{"formula": "Si(100)-(2×1), with one H on each dimer atom, after replacing 3.4 H per nm² by Br", "case": "removal of one surface atom as SiBr(g), 1.18 nm² cell", "xc": "rev-vdW-DF2//r2SCAN+rVV10", "remark": "not checked against measurements; an upper bound", "removal energy (at the easiest site found, with any ligands taken from the surface) [eV]": 5.92}